- Al4P3As (space group R3m), -1% biaxial strain in the (0001) plane: OFR2 average volume per atom 20.6 Å³ per atom
- monoclinic Ba1 Ca2 Pb3 S6 (space group No. 12): GGA-PBEsol low-frequency dielectric constant 29.5
- orthorhombic C2 Ta1 Zr1 (space group No. 59): HSE (remark: doubtful: it includes the strain energy of another functional's geometry) formation energy per atom -0.92 eV/atom
- tetragonal Cs1 Rb3 Se2 (space group No. 115): r²SCAN average volume per atom 45.2 Å³ per atom